{"compound": "melt-quenched amorphous InGaZnO4 (quench rate 270 K/ps)", "system": "O atom (bonded to 3 In and 1 Zn; 2.83 Å from the defect) at an O vacancy holding one H (charge +1; as H on metal; the missing O was bonded to 2 In and 2 Zn; nearest metals Zn at 2.0 Å, Zn at 2.0 Å, In at 2.1 Å, Zn at 3.2 Å and Ga at 3.3 Å)", "method": "HSE06 on r²SCAN geometries", "remark": "such values missed their lab check; a learned potential made the glass; includes a lasting rearrangement of the glass", "oxygen-17 quadrupolar coupling C_Q [MHz]": 2.69}